formula & space group & method & N(E_F) divided by the mean N(E) on the fuller side & avg. density of states g(E) (fuller side) [per eV per atom] \\
\hline
LuPdSn & P-62m, hexagonal & r²SCAN & 0.76 & 0.47 \\
SrAlSi & P-6m2, hexagonal & r²SCAN & 0.95 & 0.41 \\